{"compound": "TiSi2C3", "space_group": "P3m1", "method": "r2SCAN", "density of states within about 0.2 eV of the Fermi level [states/eV per atom]": 0.353}